Formula & Space group & System & Functional & Remark & Result \\
\hline
hexagonal zirconium boride (ZrB$_2$) & #191 & F$_{\mathrm{i}}$ diffusion & RPBE on rescaled r²SCAN geometries & not checked against measurements & migration barrier for 3D diffusion without ZPE correction 1.39 eV; ZPE-corrected 3D migration barrier (ZPE from r2SCAN) 1.36 eV \\
cubic Ta & #229 & N$_{\mathrm{i}}$ diffusion & RPBE on rescaled r²SCAN geometries & the same calculation in r2SCAN missed its lab check on diffusivities & migration barrier for 3D diffusion without ZPE correction 1.36 eV; ZPE-corrected 3D migration barrier (ZPE from r2SCAN) 1.33 eV \\
hexagonal tantalum nitride (Ta$_5$N$_6$) & #193 & O$_{\mathrm{i}}$ diffusion & r²SCAN & not checked against measurements; the real crystal is probably full of vacancies, unlike this ideal one; a lower path may have been missed & migration barrier for 3D diffusion without ZPE correction 2.41 eV; activation barrier for 3D migration including zero-point vibrational energy 2.40 eV \\
hexagonal tantalum silicide (TaSi$_2$) & #180 & B$_{\mathrm{i}}$ diffusion & PBEsol on rescaled r²SCAN geometries & not checked against measurements & migration barrier for 3D diffusion without ZPE correction 2.13 eV; ZPE-corrected 3D migration barrier (ZPE from r2SCAN) 2.11 eV \\
RuTi & Pm-3m & C migration by the interstitial mechanism & r²SCAN & not checked against measurements & migration barrier for 3D diffusion without ZPE correction 1.82 eV; activation barrier for 3D migration including zero-point vibrational energy 1.78 eV \\